Simulation summary

| Crystal | Space group | Case | Method | Result |
|---|---|---|---|---|
| MgCdSSe | #156 | -2.4% biaxial strain in the (10-10) plane | SevenNet-l3i5 (machine-learned potential) | cell volume per atom 25.8 A^3/atom |
| Cu₂PtV₂O₇ | #74 | - | r2SCAN | highest spin magnetic moment among all atomic sites 0.000 Bohr magnetons |